First-principles data

Within LAK, the (110) surface of Br2 Cl2 Cu1 Rb2 [Cmce] (film 9.8 angstroms in thickness) (remark: doubtful) is found to have a net magnetic moment μ of 0.14 μB per atom. Within GGA-PBEsol, the (100) surface of K2NiF4-type Sr2VO4 (film 5.7 angstroms in thickness) is found to have a net magnetic moment μ of 0.09 μB per atom. Hf1 Mn2 [P63/mmc] was studied in GGA-PBEsol (remark: doubtful), where its net magnetic moment μ equals 0.22 μB per atom. Within MS1, the (100) surface of Fe5 Pd2 Pt5 [C2/m] (film 6.0 angstroms in thickness) is found to have a net magnetic moment μ of 1.22 μB per atom. Within rev-vdW-DF2, Hf2 Pt1 Se6 Te2 V1 [Pm] is found to have a net magnetic moment μ of 0.10 μB per atom. Within GGA-PBEsol, the (110) surface of vanadium dioxide [Cmcm] (film 9.3 angstroms in thickness) is found to have a net magnetic moment μ of 0.33 μB per atom. A slab model of the (10-11) surface of Rh1 Ru1 (~9 Å slab cut parallel to {20-21} of the hexagonal parent structure, with Co occupying the outermost Rh sites) was studied in GGA-PBEsol, where its net magnetic moment μ equals 0.28 μB per atom. Within r2SCAN+rVV10, spinel manganese dioxide (remark: not the ground state) is found to have a net magnetic moment μ of 1.00 μB per atom. Within r²SCAN, Al3 Fe4 [I4/mmm] is found to have a net magnetic moment μ of 1.33 μB per atom. Co1 Ni4 Pd1 [Cmmm] was studied in HSE (remark: doubtful: the cell isn't fully relaxed), where its net magnetic moment μ equals 0.99 μB per atom. Within r²SCAN, the (100) surface of Fe2 Ir1 [C2/m] (film 16.7 angstroms in thickness) is found to have a net magnetic moment μ of 2.25 μB per atom. The (110) surface of Cr1 Ge1 O4 [I41md] (film 8.8 angstroms in thickness) was studied in DFT-LDA, where its net magnetic moment μ equals 0.33 μB per atom. Within HISS, the (11-20) surface of F6 Ni1 Pd1 [R-3] (film 12.3 angstroms in thickness) is found to have a net magnetic moment μ of 0.25 μB per atom. Measurements on Co1 Ge1 Mn1 (TiNiSi type, Pnma) find a saturation moment per atom of 1.38 μB. Co1 Ge1 Mn1 [P-62m] was studied in r²SCAN (remark: doubtful: it relaxed to a cell whose proportions differ from the given one's by over 8%), where its net magnetic moment μ equals 1.57 μB per atom. Within r²SCAN, the (110) surface of Co1 Fe2 Ni2 Pt1 [P4mm] (film 5.5 angstroms in thickness) is found to have a net magnetic moment μ of 1.66 μB per atom. Within PBEsol+SOC, the (100) surface of TiAgIn [C2/m] (14.3 Å film) is found to have a net magnetic moment μ of 0.24 μB per atom.